rev-vdW-DF2 gives a Bi substitutional on Te (site 1 of 4) in WMo3Se4Te4 (P3m1) (1 out of 16) a substitution energy of 1.29 eV.
GGA-PBE predicts that the (010) surface of Ta2O5 (Cmmm) (13.0 Å film) (remark: doubtful: it includes the strain energy of another functional's geometry) has a surface energy of 0.62 J/m².
GGA-PBEsol predicts that neutral H at an interstitial site in B1 sodium fluoride (32-atom supercell, F-rich conditions) has a formation energy of 2.96 eV.
MACE-MPA-0 (machine-learned potential) gives cesium calcium tribromide (CsCaBr3) (P63/mmc) a formation energy of -2.13 eV per atom.
vdW-DF-cx predicts that the (11-20) face of titanium nickel silicide (TiNiSi4) (R-3m) (3.6 Å thin film) (remark: doubtful: it includes the strain energy of another functional's geometry) has a surface energy of 1.82 J/m².
HSE gives a 2D sheet of BiI3-type iron trichloride (layer number N = 1) (remark: not the ground state) a largest spin moment on one atom of 4.124 μB.
GGA-PBEsol predicts that the (110) surface of TaTiSi4 (F222) (8.3 Å film) has a mean distance to the nearest neighbour of 2.512 Å, a distance between the film's outermost nuclei of 7.247 Å and a shortest distance between two atoms of 2.476 Å.
WC gives the (010) face of hafnium titanium carbide (Hf2TiC3) (Immm) (6.8 Å thin film) a work function of 3.98 eV.
GGA-PBE predicts that HfTi3O8 (C222) has a formation energy of -3.18 eV per atom.
PET-MAD-S 1.6 (machine-learned potential) predicts that the marcasite-type ruthenium diantimonide(010) surface (13.3 Å thin film) has a surface energy of 1.26 J/m².
r²SCAN gives aluminum indium gallium arsenide (Al3InGa2As6) (P1) a mean electron effective mass of 0.10 electron masses.
GGA-PBE predicts that the (110) surface of RuCoAl2 (P4/mmm) (8.2 Å film) has a density of states within about 0.2 eV of the Fermi level of 0.876 states/eV per atom.